First-principles data

r2SCAN run on Sc2CoAl3 (space group P63/mmc), (10-10) surface, 13.6 Å film finished: density of states within about 0.2 eV of the Fermi level = 0.639 states/eV per atom
HSE06 run on Ge2Te3 (space group P-31m, no. 162) finished: density of states within about 0.4 eV of the Fermi level = 0.295 states/eV per atom
HSE06 run on Be6NiZn(11-20) surface (space group R-3m, no. 166), 5.5 Å thick film finished: density of states within about 0.2 eV of the Fermi level = 0.288 states/eV per atom
HSE12s+SOC run on Heusler HfNi2Al(110) surface (space group Fm-3m, no. 225), 4.3 Å thick film finished: density of states within about 0.2 eV of the Fermi level = 0.777 states/eV per atom